Within DFT-r2SCAN, a substitutional Bi impurity at the Ta site (Bi(Ta)) in AlTa2C (P6_3/mmc) is found to have a magnetic moment on the Bi atom of 0 Bohr magnetons, a relaxation volume of 11.3 Å^3, a nearest Bi–Al separation of 2.72 Å, a nearest Bi–C separation of 2.99 Å and a nearest Bi–Ta separation of 3.23 Å. Within rev-vdW-DF2, the band of the Si-O stretch of O bonded to Hf and Si (mixed with the Hf-O stretch of O bonded to Hf and Si; one mode per cell) at the reacting site before the step Hf-O-H* + Hf(NMe2)4 → Hf-O-Hf(NMe2)3* + HNMe2 (earlier: HfCl4 binds at O-H and loses Cl as HCl, then H2O replaces the grafted group's Cl with OH, releasing HCl (three times)) on (101) surface of α-cristobalite SiO2 with 4.9 Q³ silanols/nm² (1.6 nm² cell) (remark: not checked against measurements) is found to have an IR intensity per cell with the field normal to the surface of 350 km/mol.